ionizing electron–molecule collision e + Ru(PH3) → PH3 + Ru⁺ + 2e in the gas phase | B2GP-PLYP-D3(BJ)//ωB97X-D3(BJ) (remark: not checked against measurements; a species has a lower, rearranged form; an atom's spin-orbit lowering may be too small) | reaction threshold energy from thermochemistry at 0 K: 8.40 eV
H:Si0.5Ge0.5(100)-2×1 with both atoms of every dimer singly H-terminated, band of the bend of GeH bonded to three Si (2 modes per cell) at the reacting site after the step Si-H* + MoO2Cl2 → Si-MoO2Cl* + HCl, 1.2 nm² cell | DFT-PBEsol (remark: not checked against measurements; one random arrangement of the alloy; the product may have lower forms; rough, from few k-points) | in-plane infrared intensity Ix + Iy per cell: 500 km/mol
amorphous InGaZnO4 (cooled at 270 K/ps), Zn atom (bonded to 4 O; 3.61 Å from the defect) at an O vacancy (charge +2; the missing O was bonded to 1 In and 2 Ga; nearest metals Ga at 1.6 Å, Ga at 2.1 Å, In at 2.3 Å, In at 3.3 Å and Zn at 3.6 Å) | HSE06 on r²SCAN geometries (remark: such values missed their lab check; a learned potential made the glass; includes a lasting rearrangement of the glass) | C_Q(⁶⁷Zn): 20.7 MHz
monoclinic HfO2, (H_i–Ti_Hf) defect complex, charge 0, spin 1/2, about C1 symmetry, nucleus: Ti with 7 O at 2.08 to 2.20 Å and 1 H at 2.20 Å, part of the defect and with the most spin | r²SCAN on HSE06 geometries (remark: not checked against measurements) | ⁴⁷Ti quadrupolar coupling constant: 46.9 MHz
one Li atom on free-standing pristine monolayer h-BN | r²SCAN+rVV10 (remark: not checked against measurements) | Eb for penetration through the sheet, from the landing site: 6.70 eV
dried amorphous SiO2 substrate with exposed, strained silicon sites and 1.4 × 10¹⁴ free OH groups per cm², C atom (in C6H10; bonded to 3 H and C; one of 2 alike) of reacted 3-hexyne (inserted into a surface Si-O bond), coverage 0.69 per nm² | HSE06 ΔSCF on r²SCAN+rVV10 geometries (remark: not checked against measurements; one small patch, and a learned potential made the glass; the surface is metastable, as it has a lower form; other products may be lower) | core-level C 1s binding-energy shift (relative to C bonded to 3 H and C in gaseous hexyne): -0.15 eV
Ge(110) surface with all other surface sites capped by H, reaction SiH3Cl(g) → SiH2Cl* + H* (dissociative adsorption) at two bonded surface atoms (bare Ge and bare Ge), 1.36 nm² cell | transition-state theory on HSE06-D3(BJ)//r²SCAN+rVV10 with a CCSD(T) cluster correction (remark: r2SCAN+rVV10 missed its lab check on barriers) | log10 of the number of barrier crossings per second per free site from the gas at 1 Torr, 300 °C: -2.0 | log10 of the number of barrier crossings per second per free site from the gas at 1 Torr, 400 °C: -1.4 | log10 of the number of barrier crossings per second per free site from the gas at 1 Torr, 500 °C: -1.0 | log10 k (s⁻¹) for barrier crossing from the adsorbed state, 300 °C: 5.5 | log10 k (s⁻¹) for barrier crossing from the adsorbed state, 400 °C: 6.4 | log10 k (s⁻¹) for barrier crossing from the adsorbed state, 500 °C: 7.1
the reaction cyclo[CH2CH2CH2CH2CH2CH2]* → cyclo[CH2CH2CH2CH2CH2CH]* + H* on Mo(111) | optB88-vdW//rev-vdW-DF2 (remark: not checked against measurements) | surface reaction energy ΔE, each adsorbate in its own cell: -0.21 eV
HfO2/SiO2 (IL)/Si(001), added P atom (bonded to 1 O at 1.66 Å and 2 Si at 2.27 to 2.29 Å; 0.5 Å into the Si from the Si/SiO2 interface at the channel's upper face) at a Si dangling bond (backed by two Si and one O) with P in place of the Si (charge 0; 0.5 Å into the Si from the Si/SiO2 interface at the channel's upper face) in a stack | DFT-HSE06 (remark: one small model of the interface) | P IAO charge (ground state): 0.34 e
gas-phase dissociative ionization e⁻ + AsH(NHMe)2 → AsH(NHMe) + NHMe⁺ (rearranged) + 2 e⁻ | PBE0-D3(BJ)//ωB97X-D3(BJ) (remark: not checked against measurements) | reaction threshold energy from thermochemistry at 0 K: 8.57 eV
Al in Fm-3m, (111) cleavage through a layer of substitutional Zr on Al sites, 3.63 Zr per nm² or 1 per 4 primitive cells of the plane, neutral cell, cut between atomic planes 2.30 Å apart | PBEsol on rescaled r²SCAN geometries (remark: not checked against measurements) | change in unrelaxed cleavage energy per Zr atom with respect to the pristine crystal: 0.47 eV | peak cohesive stress in unrelaxed cleavage, approximated by the stress at r2SCAN's peak-stress opening: 14.0 GPa | relative change in maximum cleavage stress with respect to the pristine crystal, estimated at the separation where the r²SCAN traction peaks: 15.5 %
the aqueous cleavage of the Ge-O bond of Ge(OH)3-OSiH3 (a cluster model of SiGe's oxide) by acetic acid, 3 further explicit waters, etchant at 1 mol/L, associative path | ωB97M-V/SMD//B3LYP-D4 (remark: this method missed its lab check) | relative electronic energy of the product complex (separated reactants set to zero): -29.4 kJ/mol
amorphous Si3N4 film surface with NH2 and NH site densities of 4.3 and 4.3 nm⁻², respectively, reaction C6H5S* + H2 → PhSH + H* at a full inhibitor layer of benzenethiol (bound by PhSH + NH2* → C6H5S* + NH3; 3.4 per nm²), 1.16 nm² cell, gas at 10 Pa | transition-state theory on HSE06-D3(BJ)//r²SCAN+rVV10 (remark: r2SCAN+rVV10 missed its lab check on layers' densities and losses; its edge-sharing tetrahedra may be unusually reactive; one patch of a glass that a learned potential made; the slab has a lower form) | Arrhenius Ea of the reaction from the adsorbed state at 250 °C: 2.23 eV | log10 of the rate constant from the adsorbed state in s⁻¹ at 250 °C: -11.0 | lg(k_rev/s⁻¹), T = 250 °C: -5.3 | kB T² d ln k_des/dT for the gaseous product at 250 °C: 0.75 eV | log10 of the desorption rate constant of the gaseous product in s⁻¹ at 250 °C: 9.6 | log10 of the reaction probability per impingement at T = 250 °C: -23.7
the gas-phase dissociative ionization e⁻ + ClO3F → ClO3 + F⁺ + 2 e⁻ | r²SCAN-D4//ωB97X-D3(BJ) (remark: not checked against measurements) | reaction threshold energy from thermochemistry at 0 K: 20.23 eV
amorphous In-Ga-Zn oxide (In:Ga:Zn = 1:2:1), O atom (neighbours Ga at 1.85 Å (which has 4 O), Zn at 1.93 Å (4 O), Zn at 1.98 Å (5 O); 2.59 Å from the defect) at interstitial H (charge 0; as H on metal; nearest metals Zn at 1.7 Å, Ga at 2.3 Å, Ga at 2.6 Å, Ga at 2.9 Å and Ga at 3.0 Å) | LAK on r²SCAN geometries (remark: a learned potential made the glass; this form is never the stable one in HSE06) | l = 0 component of the spin population in the atom's PAW augmentation sphere: 0.003 electrons | atomic p spin population (PAW sphere): 0.080 electrons
chlorine on the Ni sublattice at the Σ3 (111)[1-10] symmetric tilt grain boundary in NiAl with the CsCl structure, 7.04 solute atoms per nm² | LAK + Landauer transport (remark: the same calculation in r2SCAN missed its lab check on pure metals' clean boundaries; the solute changed the boundary's structure; the solute may have parted the grains; may not be converged) | solute-induced increase in specific grain boundary resistance: 16.0 fΩ m² | specific resistance: 16.8 fΩ m² | mean electron reflectance: 94.8 % | Landauer conductance per unit area: 0.05652 ×10¹⁵ S/m²